Calculated properties

Within r2SCAN, AgCoS2 (I-42d) is found to have a magnetic moment of 0.00 μB per atom.

Within r2SCAN, Mn₃Zn₁₁ (#71) (remark: the magnetic order is undecided) is found to have a largest atomic moment of 3.87 μB, a magnetisation of 0.00 T, a size of the spin polarisation at Fermi level of 0.00 % and a lead of parallel spins over the best other order of -5 meV per magnetic atom.